{"formula": "P-4m2 phase of InAlP₂ in which beryllium substitutes for 12.5% of the indium atoms (1.4×10²¹ dopants per cm³)", "case": "ordered alloy, periodic array of neutral dopants, at the undoped r2SCAN lattice, no spin-orbit coupling", "xc": "LAK on r²SCAN geometries", "remark": "the same calculation in HSE06 missed its lab check", "c-axis optical effective mass of the pure host with the Fermi level rigidly shifted to give the same hole density [mₑ]": 0.758, "m*_opt ⊥ c (rigid-band model of the undoped host at the same hole density) [mₑ]": 0.720}